Simulation summary

crystal & space group & case & functional & remark & result \\
\hline
InGa4Al3P8 & P-42m & Sb substituting for P (next to 1 Al, 2 Ga and 1 In), 1 in 16 & DFT (PBEsol) & - & substitution energy E_sub 1.08 eV \\
InNiY & No. 189 & (101̄0)-oriented surface, d_slab = 12.7 Å & r²SCAN+rVV10 & - & surface energy per unit area 1.71 J m⁻² \\
HfTi2Te6 & P-31m & - & r²SCAN-L & doubtful: it includes the strain energy of another functional's geometry & alloy formation enthalpy from the P3̄m1 parent compounds TiTe₂ and HfTe₂ 9.333 meV atom⁻¹ \\
AlPt₅Si & No. 123 & neutral platinum vacancy (12-fold site), 28-site supercell & TM & - & DOS within ~0.4 eV of E_F 0.401 states/eV per atom \\